Simulation summary

monoclinic Ag2Te, neutral Ag monovacancy (10-fold site), in the silver-rich limit, using a cell of 24 atoms / MACE-MPA-0 (machine-learned potential) / formation enthalpy: 0.2 eV
MoTa3Se8 (Cm), substitutional P impurity at the Se site (site 7 of 8), with 12.5% phosphorus / DFT (r2SCAN) / near-Fermi-level density of states (DOS, window half-width ≈ 0.4 eV): 0.512 states/eV per atom
ordered Sr0.75Ca0.25Mg2 (P3m1) / PET-MAD-S 1.6 (machine-learned potential) / E_form: -0.1 eV per atom
Pt3ZrSeS7, two-dimensional structure / DFT (PBEsol) (remark: doubtful) / electron affinity χ: 5.3 eV
CuMgO2(100) surface (Pmn21), thickness t = 8.3 Å / DFT (PBEsol) / magnetic moment: 0.0 μ_B/atom
Fe(001) surface (Fm-3m), thickness t = 8.5 Å / r2SCAN+rVV10 (remark: doubtful) / near-Fermi-level density of states (DOS, window half-width ≈ 0.2 eV): 2.213 states/eV per atom
HgS(10-10) surface (P63mc), thickness t = 7.2 Å / revTPSS / electron affinity χ: 4.6 eV
TiW2 (Fmmm), (100) surface, 7.8 Å film / DFT (PBEsol) / ⟨dNN⟩: 2.582 Å / film thickness (nucleus to nucleus): 6.271 Å / shortest interatomic distance: 2.478 Å
Ta(110) surface (Im-3m), thickness t = 4.6 Å / MACE-MPA-0 (machine-learned potential) / specific surface energy: 2.2 J m⁻² [experimental value: Ta (Im-3m): mean surface energy 2.5 J/m² (solid at melting point)]
GeBi2Sb2Te7 (P3m1), neutral Sb-on-Ge antisite, 48-atom cell, from the pure elements / MACE-MPA-0 (machine-learned potential) (remark: doubtful: it includes the strain energy of another functional's geometry) / formation enthalpy: 0.0 eV
Li4Cu3AgS4 (I-42m) / DFT (r2SCAN) / mh* (harmonic average over directions): 0.403 mₑ / highest Gamma-point phonon wavenumber of the calculated cell: 444.7 cm-1 / mixing energy relative to LiCuS and LiAgS in the P42/mmc structure: 4.68 meV atom⁻¹
ZnPd, thin film exposing the (101) face, ~9 Å thick, outermost Zn replaced by Au / DFT (PBE) / near-Fermi-level density of states (DOS, window half-width ≈ 0.2 eV): 0.307 states/eV per atom
HgCdSe2, (11-20) film, about 9 Å thick, with S for the outermost Se / HSE03 / theoretical direct band gap: 1.737 eV
Al3Ga2InAs6 (P1) / PET-OMAD-S (machine-learned potential) / volume: 24 Å³ per atom
ZrTaCN (R3m), (11-20) surface, 9.6 Å film / MS2 / work function φ: 3.3 eV
ordered In0.5Al0.5As0.25Sb0.75 (Pmm2), substitutional Ti impurity at the In site (next to 2 As and 2 Sb), substituted fraction x = 1/8 / DFT (PBEsol) / total spin magnetic moment of the cell: 0.980 μ_B / max. atomic spin moment ms: 0.768 μ_B
CdLi3(110) surface (Fm-3m), thickness t = 13.9 Å / r2SCAN+D3(BJ) (remark: doubtful: it includes the strain energy of another functional's geometry) / specific surface energy: 0.8 J m⁻²
ordered CdI1.5Cl0.5 (R-3m), two-dimensional structure, thickness of 3 layers / PBE+D3(BJ) / energy of cleavage: 0.2 J m⁻²
Al2GaP2As(11-20) surface (P3m1), thickness t = 5.9 Å / DFT (PBEsol) / ⟨dNN⟩: 2.361 Å / film thickness (nucleus to nucleus): 4.520 Å / shortest interatomic distance: 2.326 Å
Ti2N(11-20) surface (R-3m), thickness t = 7.5 Å / DFT (PBE) (remark: doubtful: it includes the strain energy of another functional's geometry) / specific surface energy: 2.7 J m⁻²
Sb2SeTe2 (R3m), two-dimensional structure, thickness of 3 layers / PBE+D3(BJ) / ⟨dNN⟩: 2.953 Å / vertical height h between the lowest and highest atoms: 26.74 Å / mean interlayer distance: 9.749 Å
SnSi2 (P3m1) / PET-OMat-S (machine-learned potential) / E_form: 0.2 eV per atom
zinc-blende CdSe (F-43m) / DFT (r2SCAN) / theoretical bandgap: 1.0 eV [experimental value: band gap 1.7 eV (zincblende, 300 K)]
MgGeAs2(010) surface (Pna21), thickness t = 4.2 Å / SCAN / IP: 5.6 eV